{"formula": "amorphous SiO2 surface bearing 4.1 OH groups per nm²", "case": "tetrakis(dimethylamido)hafnium adsorbed on a full inhibitor layer of 1,3-dimethylimidazol-2-ylidene (bound by IMe + H* → C5H9N2*; 0.7 per nm²), 1.45 nm² cell", "xc": "transition-state theory on optB88-vdW//r2SCAN+rVV10", "remark": "not checked against measurements; one patch of a glass that a learned potential made; the slab has a lower form; with estimated vibrations", "Arrhenius E_des for intact molecular desorption at 250 °C [eV]": 1.36, "log10 of the molecular desorption rate constant in s⁻¹ at 150 °C": 6.1, "log10 of the molecular desorption rate constant in s⁻¹ at 250 °C": 9.2, "log10 of the molecular desorption rate constant in s⁻¹ at 350 °C": 11.3}
{"formula": "amorphous Al2O3 surface bearing 7.2 OH groups per nm²", "case": "benzenethiol adsorbed, 1.11 nm² cell", "xc": "transition-state theory on rev-vdW-DF2//r2SCAN+rVV10", "remark": "not checked against measurements; one patch of a glass that a learned potential made; the slab has a lower form", "Arrhenius E_des for intact molecular desorption at 250 °C [eV]": 0.86, "log10 of the molecular desorption rate constant in s⁻¹ at 150 °C": 7.3, "log10 of the molecular desorption rate constant in s⁻¹ at 250 °C": 9.3, "log10 of the molecular desorption rate constant in s⁻¹ at 350 °C": 10.6, "log10 of the molecular desorption rate constant in s⁻¹ at 450 °C": 11.5}
{"formula": "NH2/NH-terminated amorphous Si3N4 (4.3 NH2/nm², 4.3 NH/nm²)", "case": "dimethylbis(methylcyclopentadienyl)hafnium adsorbed on a full inhibitor layer of acetic acid (bound by AcOH + NH2* → C2H3O2* + NH3; 4.3 per nm²), less one molecule per cell,, 1.16 nm² cell", "xc": "transition-state theory on HSE06-D3(BJ)//r2SCAN+rVV10", "remark": "not checked against measurements; crowded by its periodic images; one patch of a glass that a learned potential made; the slab has a lower form; with estimated vibrations", "Arrhenius E_des for intact molecular desorption at 250 °C [eV]": 0.87, "log10 of the molecular desorption rate constant in s⁻¹ at 150 °C": 8.0, "log10 of the molecular desorption rate constant in s⁻¹ at 250 °C": 10.0, "log10 of the molecular desorption rate constant in s⁻¹ at 350 °C": 11.3}
{"formula": "bare W(110)", "case": "tetrakis(dimethylamido)titanium adsorbed, 1.13 nm² cell", "xc": "transition-state theory on optB88-vdW//r2SCAN+rVV10", "remark": "not checked against measurements", "Arrhenius E_des for intact molecular desorption at 250 °C [eV]": 3.20, "log10 of the molecular desorption rate constant in s⁻¹ at 150 °C": -14.2, "log10 of the molecular desorption rate constant in s⁻¹ at 250 °C": -6.8, "log10 of the molecular desorption rate constant in s⁻¹ at 350 °C": -1.9, "log10 of the molecular desorption rate constant in s⁻¹ at 450 °C": 1.6}
{"formula": "bare copper(111)", "case": "tetraisopropoxohafnium adsorbed, 1.48 nm² cell", "xc": "transition-state theory on optB88-vdW//r2SCAN+rVV10", "remark": "not checked against measurements", "Arrhenius E_des for intact molecular desorption at 250 °C [eV]": 1.67, "log10 of the molecular desorption rate constant in s⁻¹ at 150 °C": -0.1, "log10 of the molecular desorption rate constant in s⁻¹ at 250 °C": 3.7, "log10 of the molecular desorption rate constant in s⁻¹ at 350 °C": 6.2, "log10 of the molecular desorption rate constant in s⁻¹ at 450 °C": 8.1}
{"formula": "amorphous HfO2 surface bearing 6.7 OH groups per nm²", "case": "bis(ethylcyclopentadienyl)ruthenium adsorbed on a full inhibitor layer of 3-hexyne (bound by hexyne + H* → C6H11*; 2.5 per nm²), 1.19 nm² cell", "xc": "transition-state theory on HSE06-D3(BJ)//r2SCAN+rVV10", "remark": "not checked against measurements; one patch of a glass that a learned potential made; with estimated vibrations", "Arrhenius E_des for intact molecular desorption at 250 °C [eV]": 0.64, "log10 of the molecular desorption rate constant in s⁻¹ at 150 °C": 10.6, "log10 of the molecular desorption rate constant in s⁻¹ at 250 °C": 12.1, "log10 of the molecular desorption rate constant in s⁻¹ at 350 °C": 13.1}
{"formula": "bare ruthenium(0001)", "case": "(1-ethyl-1,4-cyclohexadiene)(ethylbenzene)ruthenium adsorbed, 1.01 nm² cell", "xc": "transition-state theory on r2SCAN+rVV10", "remark": "crowded by its periodic images; the adsorbed molecule has a nearly broken bond", "Arrhenius E_des for intact molecular desorption at 250 °C [eV]": 3.51, "log10(ν_des / s⁻¹) for desorption of the intact molecule at 250 °C": 18.6, "log10 of the molecular desorption rate constant in s⁻¹ at 150 °C": -23.3, "log10 of the molecular desorption rate constant in s⁻¹ at 250 °C": -15.2, "log10 of the molecular desorption rate constant in s⁻¹ at 350 °C": -9.8, "log10 of the molecular desorption rate constant in s⁻¹ at 450 °C": -6.0}
{"formula": "TiN(100) (clean surface)", "case": "MoOCl4 adsorbed on a full inhibitor layer of acetic acid (bound by AcOH → C2H3O2* + ½ H2; 5.6 per nm²), 1.78 nm² cell", "xc": "transition-state theory on optB88-vdW//r2SCAN+rVV10", "remark": "not checked against measurements; each molecule is taken to wait as the bound ion; the adsorbed precursor is ionized, so this holds only at about one per cell; with estimated vibrations", "Arrhenius E_des for intact molecular desorption at 400 °C [eV]": 1.83, "log10 of the molecular desorption rate constant in s⁻¹ at 250 °C": -1.1, "log10 of the molecular desorption rate constant in s⁻¹ at 400 °C": 2.9, "log10 of the molecular desorption rate constant in s⁻¹ at 550 °C": 5.3}